Calculated properties

r2SCAN+rVV10 predicts that a-Al–Si–Li–O (24.1 at.% Al, 9.8 at.% Si, 6.9 at.% Li and 59.2 at.% O) (remark: a learned potential made the glass; this method failed its lab check; its conductivities tend to be low) has a Allen-Feldman thermal conductivity (600 K) of 1.48 W/(m K).
r2SCAN+rVV10 predicts that a-Si:H (58 at.% Si and 42 at.% H, mass density 2.048 g cm⁻³) (remark: a learned potential made the glass; this method failed its lab check; its conductivities tend to be low) has a Allen-Feldman thermal conductivity (600 K) of 0.589 W/(m K).